Calculated properties

Calculations on Sc₃NiC₄(100) in Immm (film 8.5 angstroms in thickness) with hybrid DFT (HSE06) yield an electronic DOS in a window of about ±0.2 eV centered on the Fermi energy of 0.207 states/eV per atom.
With DFT (r2SCAN), we obtain for Bi substituting for Sb in Cu3SbTe4 in Pmn21 (1 in 4) a substitutional energy of -0.06 eV.